Q: What does DFT (r2SCAN) give for Au1 Ca1 In4 in No. 51?
A: The reflectance at a wavelength of 450 nm is 72 %, the reflectance at a wavelength of 550 nm is 72 %, the reflectance at a wavelength of 633 nm is 69 % and the reflectance at a wavelength of 650 nm is 69 %.

Task: estimate the DFT (r2SCAN) result for Li2 S4 Tl2 U1 in No. 12.
Answer: electron DOS effective mass 4.0 m0, conduction band effective density of states Nc at room temperature 2e+20 cm^-3, energy of the next same-spin conduction band above the lowest conduction band 0.13 eV, energy separation to the opposite-spin conduction band minimum 0.74 eV, mh* 1.6 m0 and m*_DOS,h 2.3 m0

Task: estimate the DFT (r2SCAN) result for Cu1 Mg7 in No. 187.
Answer: stiffness matrix element C11 80.7 GPa, stiffness matrix element C12 31.0 GPa, stiffness matrix element C13 26.3 GPa, stiffness matrix element C33 80.9 GPa and stiffness matrix element C44 28.4 GPa

Task: estimate the r2SCAN+rVV10 result for Ag1 I6 K5 in No. 12.
Answer: theoretical bandgap 3.4 eV